[HSE with 33% exact exchange] CuInSe2 containing 10^15.7 Li atoms/cm³, grown at 680 °C, anion richness 1 (0 = anion-poor, 1 = anion-rich) and copper share 0.8: acceptor binding energy = 0.0386 eV, dopant chemical potential relative to saturation = -1.16 eV
[VASP (PBEsol with hybrid band edges)] Be-doped cubic BN (10^17.1 cm⁻³) grown at 1000 °C with an anion share of 1: acceptor binding energy = 0.378 eV
[HSE (33% exchange) with PBEsol spin-orbit shift] 400 °C-annealed ZnTe with a CdTe content of 10% and phosphorus doping of 10^17.9 cm⁻³ (growth conditions: 950 °C, anion share 0.48, 10^−1 bar hydrogen): acceptor binding energy = 0.0452 eV
[HSE (33% exact exchange)] Zn-doped (10^20.55 cm⁻³) CuGaSe2 alloyed with 40% CuGaS2 and grown at 950 °C with an anion share of 1 and a Cu share of 1: acceptor binding energy = 0.0585 eV
[HSE (33% exact exchange)] SnSe doped to 10^19.9 cm⁻³ with sodium, grown at 700 °C in 10^−2.5 bar of hydrogen with the anion chemical potential a fraction 1 of the way from the anion-poor to the anion-rich limit, and subsequently annealed at 275 °C: acceptor binding energy = 0.00300 eV
[VASP (PBEsol with hybrid band edges)] 10^19.6 cm⁻³ Li-doped Cu2O from growth at 900 °C and anion share 0.65: acceptor binding energy = 0.145 eV, log10 of the compensating charge density in e/cm³ = 19.18, log10 of the solubility limit in cm⁻³ = 21.02, dopant chemical potential relative to saturation = -0.330 eV
[VASP (PBEsol with hybrid band edges)] Ga-doped 4H-SiC (10^20.2 cm⁻³) grown at 2150 °C with an anion share of 1: acceptor binding energy = 0.454 eV, log10 of the solubility limit in cm⁻³ = 19.39, dopant chemical potential relative to saturation = 0.622 eV
[VASP (PBEsol)] AlN doped to 10^16.5 cm⁻³ with magnesium, grown at 1150 °C in 10^−1 bar of hydrogen with the anion chemical potential a fraction 0.8 of the way from the anion-poor to the anion-rich limit, and subsequently annealed at 800 °C (remark: hydrogen from H2 or its compound with the anion, whichever gives it the lower chemical potential): acceptor binding energy = 0.253 eV
[VASP (PBEsol)] ZnO grown in a hydrogen ambient (10^0 bar, 700 °C, anion share 0.8) with Li at a doping level of 10^15 cm⁻³ (remark: hydrogen from H2 or its compound with the anion, whichever gives it the lower chemical potential): acceptor binding energy = 0.234 eV
[HSE (33% exact exchange) with PBEsol spin-orbit shift] 900 °C-grown AlSb + 11% AlAs alloy (anion share 0.7, Mg dopant at 10^18.5 atoms/cm³): acceptor binding energy = 0.0360 eV
[HSE (33% exact exchange) with PBEsol spin-orbit shift] 10^20.21 cm⁻³ Zn-doped GaSb from growth at 700 °C and anion share 0.6: acceptor binding energy = 0.0106 eV
[VASP (PBEsol)] CuScO2, doped with 10^17.45 cm⁻³ Mg, grown at 490 °C with anion share 0.42 and copper share 0 and 10^0 bar of hydrogen, annealed at 490 °C (remark: hydrogen from H2 or its compound with the anion, whichever gives it the lower chemical potential): acceptor binding energy = 0.256 eV
[VASP (PBEsol with hybrid band edges)] CuGaSe2 containing 10^19 N atoms/cm³, grown at 850 °C, anion richness 1 (0 = anion-poor, 1 = anion-rich) and copper share 1: acceptor binding energy = 0.0408 eV
[HSE (25% exact exchange in Si, 33% in Ge)] Si with 10% Ge, doped with 10^20.35 cm⁻³ Ga and 10^20 cm⁻³ Sn, grown at 900 °C with 10^0 bar of hydrogen: acceptor binding energy = 0.0472 eV
[VASP (PBEsol)] GaN, doped with 10^15.3 cm⁻³ Mg, grown at 1250 °C with anion share 0.9 and 10^−2 bar of hydrogen, annealed at 800 °C (remark: hydrogen from H2 or its compound with the anion, whichever gives it the lower chemical potential): acceptor binding energy = 0.218 eV
[HSE (33% exact exchange)] SnS, doped with 10^18.6 cm⁻³ Na, grown at 400 °C with anion share 0.9: acceptor binding energy = 0.00140 eV